First-principles data

r²SCAN gives YInW2N6 (#15) a calculated density of 7.09 g/cm^3, an energy above the convex hull of competing phases of 102 meV per atom and an E_coh of 5.79 eV/atom. r²SCAN predicts that Ga2Ti7O6 (C2/m) has a calculated density of 5.34 g/cm^3, an energy above the convex hull of competing phases of -12 meV per atom, an E_coh of 6.05 eV/atom and a Fermi-level density of states of 0.33 per eV per atom. r²SCAN gives Zn2MoSiN4 (#194) a calculated density of 6.55 g/cm^3, an energy above the convex hull of competing phases of 280 meV per atom and an E_coh of 4.47 eV/atom. r²SCAN gives AlGe3N5 (#186) a calculated density of 5.29 g/cm^3, an energy above the convex hull of competing phases of 97 meV per atom and an E_coh of 4.74 eV/atom. r²SCAN gives Ti3CrC4 (Cmmm) a calculated density of 5.18 g/cm^3, an energy above the convex hull of competing phases of 42 meV per atom, an E_coh of 6.69 eV/atom and a Fermi-level density of states of 0.24 per eV per atom. r²SCAN gives CuZr2MoN4 (#11) a calculated density of 7.39 g/cm^3, an energy above the convex hull of competing phases of 178 meV per atom, an E_coh of 6.05 eV/atom and a Fermi-level density of states of 0.10 per eV per atom. r²SCAN+rVV10 predicts that Co2Sc2Se5 (#12) has a calculated density of 4.92 g/cm^3, an energy above the convex hull of competing phases of 77 meV per atom and an E_coh of 4.70 eV/atom. r²SCAN predicts that Ba2RuO6 (#12) has a calculated density of 5.78 g/cm^3, an energy above the convex hull of competing phases of 17 meV per atom, an E_coh of 4.96 eV/atom and a Fermi-level density of states of 0.40 per eV per atom. r²SCAN predicts that LiY2VN4 (#4) (no spin) has a calculated density of 4.40 g/cm^3 and an E_coh of 5.59 eV/atom. r²SCAN gives MgSc2S4 (#12) a calculated density of 2.81 g/cm^3, an energy above the convex hull of competing phases of 29 meV per atom and an E_coh of 5.12 eV/atom. r²SCAN+D4 gives La4SbO4I (#12) a calculated density of 6.39 g/cm^3. r²SCAN predicts that InAl(BO3)2 (R-3) has a calculated density of 4.72 g/cm^3, an energy above the convex hull of competing phases of -7 meV per atom and an E_coh of 6.17 eV/atom. r²SCAN+rVV10 gives Cu4AuPO4 (P-1) a calculated density of 7.72 g/cm^3, an energy above the convex hull of competing phases of 46 meV per atom, an E_coh of 4.61 eV/atom and a Fermi-level density of states of 0.11 per eV per atom. r²SCAN+rVV10 predicts that V2Te3 (#12) has a calculated density of 6.59 g/cm^3, an energy above the convex hull of competing phases of 22 meV per atom, an E_coh of 4.04 eV/atom and a Fermi-level density of states of 0.23 per eV per atom. r²SCAN predicts that Ba3HfSe5 (#193) has a calculated density of 6.20 g/cm^3, an energy above the convex hull of competing phases of 143 meV per atom, an E_coh of 4.79 eV/atom and a Fermi-level density of states of 0.25 per eV per atom. r²SCAN predicts that La2MgSiO6 (R-3) has a calculated density of 6.40 g/cm^3, an energy above the convex hull of competing phases of 40 meV per atom and an E_coh of 6.56 eV/atom. r²SCAN gives Ba3IrO6 (#194) a calculated density of 6.46 g/cm^3 and an E_coh of 5.19 eV/atom. r²SCAN+U gives FePO4 (Pbca) a calculated density of 2.63 g/cm^3 and an energy above the convex hull of competing phases of 30 meV per atom. When FePO4 (Pbca) is measured, the density is 2.663 g/cm³ (ζ, crystal structure). r²SCAN+rVV10 predicts that RbBC7 (P-6m2) has a calculated density of 2.43 g/cm^3, an energy above the convex hull of competing phases of -53 meV per atom and an E_coh of 6.91 eV/atom. r²SCAN predicts that ZrSnGe2 (#25) has a calculated density of 7.20 g/cm^3, an energy above the convex hull of competing phases of 113 meV per atom, an E_coh of 4.53 eV/atom and a Fermi-level density of states of 0.31 per eV per atom. r²SCAN+U gives VWO4 (#65) a calculated density of 7.57 g/cm^3 and an energy above the convex hull of competing phases of -20 meV per atom. r²SCAN+U+rVV10 gives CoSnWO6 (Pbcn) a calculated density of 7.52 g/cm^3 and an energy above the convex hull of competing phases of 12 meV per atom. r²SCAN+rVV10 gives Ni4Pd (#166) a calculated density of 9.88 g/cm^3, an energy above the convex hull of competing phases of 79 meV per atom, an E_coh of 4.74 eV/atom and a Fermi-level density of states of 1.16 per eV per atom. r²SCAN+rVV10 predicts that CuSc2Te2F4 (#99) has a calculated density of 4.45 g/cm^3, an energy above the convex hull of competing phases of 44 meV per atom, an E_coh of 5.12 eV/atom and a Fermi-level density of states of 0.15 per eV per atom. r²SCAN predicts that FeGa (#123) has a calculated density of 8.10 g/cm^3, an energy above the convex hull of competing phases of 17 meV per atom, an E_coh of 3.85 eV/atom and a Fermi-level density of states of 0.21 per eV per atom. r²SCAN gives IrMo3Te5 (P-1) a calculated density of 7.31 g/cm^3, an energy above the convex hull of competing phases of 0 meV per atom, an E_coh of 4.24 eV/atom and a Fermi-level density of states of 0.26 per eV per atom. r²SCAN+rVV10 predicts that AgCuPtS2 (#139) has a calculated density of 8.19 g/cm^3, an energy above the convex hull of competing phases of 252 meV per atom, an E_coh of 3.99 eV/atom and a Fermi-level density of states of 0.32 per eV per atom. r²SCAN predicts that Ag3GaSiO5 (#2) has a calculated density of 6.23 g/cm^3, an energy above the convex hull of competing phases of 42 meV per atom and an E_coh of 4.51 eV/atom. r²SCAN predicts that SrCaSc2O5 (#123) has a calculated density of 4.00 g/cm^3, an energy above the convex hull of competing phases of 124 meV per atom and an E_coh of 6.33 eV/atom. r²SCAN predicts that Fe2PdAg (#123) has a calculated density of 9.62 g/cm^3, an energy above the convex hull of competing phases of -4 meV per atom, an E_coh of 4.15 eV/atom and a Fermi-level density of states of 0.46 per eV per atom. r²SCAN+U predicts that VO2 (#15) has a calculated density of 4.57 g/cm^3 and an energy above the convex hull of competing phases of 90 meV per atom. In the lab, VO2 (P21/c) shows a density of 4.68 g/cm³. r²SCAN+rVV10 predicts that Sc2SbTe3 (#11) has a calculated density of 5.46 g/cm^3, an energy above the convex hull of competing phases of 29 meV per atom, an E_coh of 4.30 eV/atom and a Fermi-level density of states of 0.11 per eV per atom.